Computed values

crystal; symmetry; system; method; remark; result
Ba3In2O5Te; P4/mmm; electrons; r2SCAN with spin–orbit coupling; The undoped crystal's own electrons and holes change the coefficient by 10 μV/K or more up to 10¹⁹ per cm³ at 300 K, up to 10¹⁹ at 600 K and up to 10¹⁹ at 900 K, and the second set's often at heavier doping and lower temperature too. Those values hang on the gap, and on giving electrons and holes the same relaxation time. r2SCAN usually makes a gap too narrow. HSE06 gives these bands a gap of 0.42 eV; "absolute Seebeck coefficient S(T = 600 K) at doping level N = 1e+18 cm⁻³ -69 uV/K; absolute Seebeck coefficient S(T = 600 K) at doping level N = 1e+19 cm⁻³ -94 uV/K; absolute Seebeck coefficient S(T = 600 K) at doping level N = 1e+20 cm⁻³ -66 uV/K"
SrBi2O6; P63/mcm; -; r2SCAN with spin–orbit coupling; -; ni at 900 K 4.9e+15 cm^-3
K2TiF6; P-3m1, no. 164; -; r²SCAN; -; highest polar LO phonon frequency 678 1/cm
AlCrSbO6; P42nm; -; r2SCAN+U; -; "one-dimensional rms displacement of Al atoms at 0 K 0.043 angstrom; one-dimensional rms displacement of Cr atoms at 0 K 0.034 angstrom; one-dimensional rms displacement of Sb atoms at 0 K 0.028 angstrom; one-dimensional rms displacement of O atoms at 0 K 0.051 angstrom"
Zr3Pt4Sb4; I-42m; -; HSE06 with spin–orbit coupling; -; "intrinsic electrical conductivity divided by the relaxation time at 600 K 1.4e-05 ×10¹⁸ per Ω m s; intrinsic electrical conductivity divided by the relaxation time at 900 K 0.0023 ×10¹⁸ per Ω m s"
CoN; F-43m; -; r²SCAN; -; "mean on-site interatomic force constant (IFC) for Co 246 N/m; mean on-site interatomic force constant (IFC) for N 233 N/m"
MgHgSe2; Pmn21, no. 31; holes in the valence band; r2SCAN with spin–orbit coupling; The undoped crystal's own electrons and holes change the coefficient by 10 μV/K or more up to 10¹⁸ per cm³ at 900 K, and the second set's often at heavier doping and lower temperature too. Those values hang on the gap, and on giving electrons and holes the same relaxation time. r2SCAN usually makes a gap too narrow. HSE06 gives these bands a gap of 1.31 eV; "absolute Seebeck coefficient S(T = 900 K) at doping level N = 1e+18 cm⁻³ 529 uV/K; absolute Seebeck coefficient S(T = 900 K) at doping level N = 1e+19 cm⁻³ 440 uV/K; absolute Seebeck coefficient S(T = 900 K) at doping level N = 1e+20 cm⁻³ 247 uV/K; absolute Seebeck coefficient S(T = 900 K) at doping level N = 1e+21 cm⁻³ 99 uV/K"
TbCoSi3; I4mm, no. 107; mobile electrons; r2SCAN with spin–orbit coupling; The undoped crystal's own electrons and holes change the coefficient by 10 μV/K or more up to 10²¹ per cm³ at 300 K, up to 10²¹ at 600 K and up to 10²¹ at 900 K, and the second set's often at heavier doping and lower temperature too. Those values, of which some even have their sign reversed, hang on the overlap, and on giving electrons and holes the same relaxation time; "absolute Seebeck coefficient S(T = 900 K) at doping level N = 1e+18 cm⁻³ -1 uV/K; absolute Seebeck coefficient S(T = 900 K) at doping level N = 1e+19 cm⁻³ -1 uV/K; absolute Seebeck coefficient S(T = 900 K) at doping level N = 1e+20 cm⁻³ -1 uV/K; absolute Seebeck coefficient S(T = 900 K) at doping level N = 1e+21 cm⁻³ -3 uV/K"
MgP4; P21/c; at 300 K; r²SCAN; -; "median mean free path of heat-carrying phonons 49 nm; median group velocity of heat-carrying phonons 3.4 km s⁻¹; median lifetime of heat-carrying phonons 13 ps"
Ag2Al2Te3S; C2, no. 5; holes in the valence band; r2SCAN with spin–orbit coupling; -; "absolute Seebeck coefficient S(T = 600 K) at doping level N = 1e+18 cm⁻³ 597 uV/K; absolute Seebeck coefficient S(T = 600 K) at doping level N = 1e+19 cm⁻³ 402 uV/K; absolute Seebeck coefficient S(T = 600 K) at doping level N = 1e+20 cm⁻³ 233 uV/K; absolute Seebeck coefficient S(T = 600 K) at doping level N = 1e+21 cm⁻³ 120 uV/K"
pre-perovskite PbTiO3; -; -; r²SCAN; -; "phonon free energy at 50 K 59 meV per atom; phonon free energy at 100 K 56 meV per atom; phonon free energy at 200 K 43 meV per atom; phonon free energy at 298 K 22 meV per atom; phonon free energy at 600 K -80 meV per atom; phonon free energy at 1000 K -270 meV per atom"
FeCrTeO6; P42nm, no. 102; 600 K; r2SCAN+U; -; "ω at 50% κph accumulation 87 1/cm; ω at 90% κph accumulation 209 1/cm"